Cd4SnTe5 [R3m, No. 160] was studied in DFT-PBEsol, where its hole mass (harmonic mean over directions) equals 0.585 m_e. Within vdW-DF-C09, Rb2SiP2 [Ibam, No. 72] is found to have a hole mass (harmonic mean over directions) of 0.829 m_e. NaAgZnSnS4 [I-4, No. 82] was studied in DFT-PBEsol (remark: doubtful), where its hole mass (harmonic mean over directions) equals 0.473 m_e. P2Se [P21/m] was studied in mBEEF, where its hole mass (harmonic mean over directions) equals 0.539 m_e. Within DFT-HSE06, ordered RbAl0.75Ga0.25Si0.5Ge0.5 [Imm2, No. 44] is found to have a hole mass (harmonic mean over directions) of 0.141 m_e and an energy of mixing from Rb2Ga2SiGe and Rb2Al2SiGe in the P-6m2 structure of 1.892 meV/atom. ordered ZnSnP1.5As0.5 [C2, No. 5] was studied in DFT-PBEsol, where its hole mass (harmonic mean over directions) equals 0.141 m_e. Within DFT-PBEsol, RbNa4AuP2 [R-3m] is found to have a hole mass (harmonic mean over directions) of 0.525 m_e, a shear modulus (Hill average) of 10.85 GPa, a Young's modulus (Hill average) of 27.81 GPa, an elastic constant C11 of 52.36 GPa and an elastic constant C12 of 23.11 GPa. Within rVV10, Si3GeS8 [I-42m] is found to have a hole mass (harmonic mean over directions) of 0.977 m_e, a shear modulus (Hill average) of 19.60 GPa, a Young's modulus (Hill average) of 49.88 GPa, a highest zone-centre vibration of the computed cell of 603.3 cm⁻¹, an energy of mixing from GeS2 and SiS2 in the P42/nmc structure of -0.099 meV/atom and a Poisson's ratio (Hill average) of 0.272. Mg2LaTaO6 [P2_1/c, No. 14] was studied in DFT-PBEsol (remark: doubtful), where its hole mass (harmonic mean over directions) equals 0.970 m_e. ordered Ca0.5Sr0.5Se0.5Te0.5 [R3m, No. 160] was studied in WC, where its hole mass (harmonic mean over directions) equals 0.356 m_e, its shear modulus (Hill average) equals 27.63 GPa, its Young's modulus (Hill average) equals 68.72 GPa, its elastic constant C11 equals 78.29 GPa and its elastic constant C12 equals 23.70 GPa. Rb2AgRhH6 [P-3m1] was studied in DFT (LDA), where its hole mass (harmonic mean over directions) equals 1.172 m_e. Ag3TaSSe3 [R3m] was studied in r²SCAN+D3(BJ)-ATM+SOC, where its hole mass (harmonic mean over directions) equals 0.647 m_e.